DFT results

[HSE06 on r2SCAN+rVV10 geometries] zinc and tungsten co-doped Hf0.5Zr0.5O2, monoclinic P21/c polymorph, 3.12% and 3.12% of cation sites respectively, no applied stress, one SQS realization with cell contents Hf15Zr15ZnWO64 (remark: not checked against measurements): HOMO offset relative to the polar orthorhombic Pca2_1 phase, with levels aligned at the anions = 0.01 eV, conduction band edge relative to that of the polar Pca21 phase, with levels aligned at the anions = -0.13 eV